Calculated properties

Q: What does DFT (r2SCAN) give for the point defect Vac_{Zr}⁰ in zirconium titanium nitride (ZrTiN2) in P4/mmm (32-atom cell)?
A: The density of states within about 0.4 eV of the Fermi energy is 0.393 states/eV per atom.